Calculated properties

orthorhombic Ge1 Lu1 Ni1 [Pnma], r2SCAN-relaxed structure, b < a < c; DFT-r2SCAN; product ρλ of resistivity and mean free path (constant mean free path, along a): 19.0 ×10⁻¹⁶ Ω m²; product ρλ of resistivity and mean free path (constant mean free path, along b): 10.6 ×10⁻¹⁶ Ω m²; product ρλ of resistivity and mean free path (constant mean free path, along c): 24.8 ×10⁻¹⁶ Ω m²; product ρλ of resistivity and mean free path (constant mean free path, from the conductivity's mean over directions): 16.0 ×10⁻¹⁶ Ω m²
Ni3B [Pnma], r2SCAN structure, axes c < a < b; LAK; product ρλ of resistivity and mean free path (constant mean free path, along a): 16.0 ×10⁻¹⁶ Ω m²; product ρλ of resistivity and mean free path (constant mean free path, along b): 8.54 ×10⁻¹⁶ Ω m²; product ρλ of resistivity and mean free path (constant mean free path, along c): 9.63 ×10⁻¹⁶ Ω m²; product ρλ of resistivity and mean free path (constant mean free path, from the conductivity's mean over directions): 10.6 ×10⁻¹⁶ Ω m²
cubic Au1 In1 Li2 [F4̄3m], cell and coordinates from the r²SCAN meta-GGA; r2SCAN with spin–orbit coupling; product ρλ of resistivity and mean free path (constant mean free path): 10.0 ×10⁻¹⁶ Ω m²
PtHg2 [P4/mmm], r2SCAN structure; DFT-PBEsol (remark: the lattice has imaginary phonons at 295 K in one or more functionals); product ρλ of resistivity and mean free path (constant mean free path, along a): 11.9 ×10⁻¹⁶ Ω m²; product ρλ of resistivity and mean free path (constant mean free path, along c): 18.3 ×10⁻¹⁶ Ω m²; product ρλ of resistivity and mean free path (constant mean free path, from the conductivity's mean over directions): 13.5 ×10⁻¹⁶ Ω m²
Ni5Ga3 [Cmmm], r2SCAN structure, axes c < a < b; DFT-r2SCAN; product ρλ of resistivity and mean free path (constant mean free path, along a): 11.1 ×10⁻¹⁶ Ω m²; product ρλ of resistivity and mean free path (constant mean free path, along b): 16.5 ×10⁻¹⁶ Ω m²; product ρλ of resistivity and mean free path (constant mean free path, along c): 12.5 ×10⁻¹⁶ Ω m²; product ρλ of resistivity and mean free path (constant mean free path, from the conductivity's mean over directions): 13.0 ×10⁻¹⁶ Ω m²
rhombohedral Ga2 Li3 [R3̄m], cell and coordinates from the r²SCAN meta-GGA; DFT-r2SCAN; product ρλ of resistivity and mean free path (constant mean free path, along a): 14.5 ×10⁻¹⁶ Ω m²; product ρλ of resistivity and mean free path (constant mean free path, along c): 18.0 ×10⁻¹⁶ Ω m²; product ρλ of resistivity and mean free path (constant mean free path, from the conductivity's mean over directions): 15.5 ×10⁻¹⁶ Ω m²
tetragonal Al2 Mg1 [I4₁/amd], cell and coordinates from the r²SCAN meta-GGA; DFT-PBEsol; product ρλ of resistivity and mean free path (constant mean free path, along a): 7.11 ×10⁻¹⁶ Ω m²; product ρλ of resistivity and mean free path (constant mean free path, along c): 8.02 ×10⁻¹⁶ Ω m²; product ρλ of resistivity and mean free path (constant mean free path, from the conductivity's mean over directions): 7.39 ×10⁻¹⁶ Ω m²
MoSi2-type Ti₂Pd, cell and coordinates from the r²SCAN meta-GGA; LAK; product ρλ of resistivity and mean free path (constant mean free path, along a): 9.89 ×10⁻¹⁶ Ω m²; product ρλ of resistivity and mean free path (constant mean free path, along c): 15.0 ×10⁻¹⁶ Ω m²; product ρλ of resistivity and mean free path (constant mean free path, from the conductivity's mean over directions): 11.2 ×10⁻¹⁶ Ω m²
orthorhombic Al1 Lu2 Si2 [Immm], structure optimized with r2SCAN, axes chosen so that c > b > a; r2SCAN with spin–orbit coupling; product ρλ of resistivity and mean free path (constant mean free path, along a): 17.3 ×10⁻¹⁶ Ω m²; product ρλ of resistivity and mean free path (constant mean free path, along b): 9.70 ×10⁻¹⁶ Ω m²; product ρλ of resistivity and mean free path (constant mean free path, along c): 25.8 ×10⁻¹⁶ Ω m²; product ρλ of resistivity and mean free path (constant mean free path, from the conductivity's mean over directions): 15.0 ×10⁻¹⁶ Ω m²
rock-salt LuTe [Fm-3m], r2SCAN structure; r2SCAN with spin–orbit coupling (remark: without dispersion, so weakly bound layers or chains may lie too far apart; the lattice has imaginary phonons at 295 K in one or more functionals); product ρλ of resistivity and mean free path (constant mean free path): 11.8 ×10⁻¹⁶ Ω m²
tetragonal Rh2 Si2 Y1 [I4/mmm]; LAK (remark: not checked against measurements); product ρλ of resistivity and mean free path (constant mean free path, along a): 19.7 ×10⁻¹⁶ Ω m²; product ρλ of resistivity and mean free path (constant mean free path, along c): 11.4 ×10⁻¹⁶ Ω m²; product ρλ of resistivity and mean free path (constant mean free path, averaged over directions): 15.8 ×10⁻¹⁶ Ω m²
HfCo2Si2 [I4/mmm]; DFT-HSE06 (remark: not checked against measurements; this method has a lower state, which isn't used); product ρλ of resistivity and mean free path (constant mean free path, along a): 18.4 ×10⁻¹⁶ Ω m²; product ρλ of resistivity and mean free path (constant mean free path, along c): 9.05 ×10⁻¹⁶ Ω m²; product ρλ of resistivity and mean free path (constant mean free path, averaged over directions): 13.7 ×10⁻¹⁶ Ω m²